wurtzite AlP (11-20) (space group P63mc), slab thickness = 9.7 Å by DFT-LDA -> ionization energy 5.8 eV
Zr2CN (space group R-3m), (11-20) surface, 8.2 Å film by PET-MAD-S 1.6 (machine-learned potential) -> E_surf 3.2 J/m²
Ba5Si3 (space group P4/ncc), Sr substituting for Ba (13-fold site), 1 in 20 by vdW-DF-cx -> mean density of states in a window of roughly ±0.4 eV centred on EF 0.579 states/eV per atom
TiNiSi2 (space group Pmn21), (100) surface, 5.7 Å film by GGA-PBE -> mean nearest-neighbour (NN) spacing 2.416 Å, distance between the top and bottom atomic planes of the slab 4.096 Å, shortest nearest-neighbor distance 2.312 Å
ordered In0.75Ga0.25Se (space group Cm), atomically thin sheet, number of layers: 2 by HSE06@PBE (remark: doubtful) -> ionization energy 5.9 eV
Ti3HfSi3Ge (space group Pm) by WC -> average volume per atom 16 Å³/atom
Rb4TiSe4 (space group P-43m), neutral Rb interstitial, 36-atom cell, from the pure elements by SevenNet-0+D3(BJ) (machine-learned potential) -> defect formation enthalpy ΔHf -0.4 eV
AlGa2InP4 (space group R3m) by HSE06@PBE -> theoretical largest energy gap near the Fermi level 1.740 eV, theoretical gap between the highest occupied and lowest unoccupied levels 1.740 eV
δ-GaSe, atomically thin sheet, number of layers: 3 by r2SCAN+D3(BJ) -> mean nearest-neighbour (NN) spacing 2.444 Å, height difference Δz between the highest and lowest atoms 20.88 Å, average interlayer spacing 8.065 Å
Ga3As2Sb (11-20) (space group P3m1), slab thickness = 8.2 Å by GGA-PBE -> theoretical VBM–CBM gap 0.8 eV
alpha-AlF3 by HSE06@PBE -> theoretical largest energy gap near the Fermi level 10.29 eV, theoretical gap between the highest occupied and lowest unoccupied levels 10.29 eV; vs observed: band gap 11.0 eV (approximate value)
VScS2Se2 (space group P3m1) by DFT-LDA -> mean density of states in a window of roughly ±0.4 eV centred on EF 0.512 states/eV per atom, spin polarisation in the vicinity of the Fermi level -9.02 %, highest spin magnetic moment among all atomic sites 1.005 Bohr magnetons